PdZnTeO₆ (P3̄1c), holes in the valence band
functional: r²SCAN+SOC
Seebeck coefficient at 300 K (doping 1e+18 per cm³): 782 μV/K
Seebeck coefficient at 300 K (doping 1e+19 per cm³): 583 μV/K
Seebeck coefficient at 300 K (doping 1e+20 per cm³): 385 μV/K
Seebeck coefficient at 300 K (doping 1e+21 per cm³): 190 μV/K

HfF₄ (P2₁/c)
functional: r²SCAN
rms displacement along one axis at 0 K (Hf): 0.027 Å
rms displacement along one axis at 0 K (F): 0.058 Å

AlI₃O₉ (P6₃), electrons as charge carriers
functional: HSE06+SOC
Seebeck coefficient at 300 K (doping 1e+18 per cm³): -490 μV/K
Seebeck coefficient at 300 K (doping 1e+19 per cm³): -296 μV/K
Seebeck coefficient at 300 K (doping 1e+20 per cm³): -134 μV/K
Seebeck coefficient at 300 K (doping 1e+21 per cm³): -51 μV/K

antiperovskite SnCa₃O (Pm3̄m), holes in the valence band
functional: HSE06+SOC
Seebeck coefficient at 900 K (doping 1e+18 per cm³): 36 μV/K
Seebeck coefficient at 900 K (doping 1e+19 per cm³): 184 μV/K
Seebeck coefficient at 900 K (doping 1e+20 per cm³): 130 μV/K

Sn₂La (Cmmm)
functional: r²SCAN
percent change of axes for 1 percent of volume (a): 0.09
percent change of axes for 1 percent of volume (b): 0.86
percent change of axes for 1 percent of volume (c): 0.05

Sr₅TeSe₄ (I4/m), T/K = 300
functional: r²SCAN+rVV10
lattice thermal conductivity within one 100 nm grain (a): 4.8 W/(m K)
lattice thermal conductivity within one 100 nm grain (b): 4.8 W/(m K)
lattice thermal conductivity within one 100 nm grain (c): 5.4 W/(m K)

NiNbB (Cmcm)
functional: r²SCAN
rms displacement along one axis at 298 K (Nb): 0.050 Å
rms displacement along one axis at 298 K (Ni): 0.078 Å
rms displacement along one axis at 298 K (B): 0.062 Å

RhMgCuF₆ (P4₂nm)
functional: r²SCAN
remark: without LO-TO splitting
highest zone-center phonon frequency: 528 cm⁻¹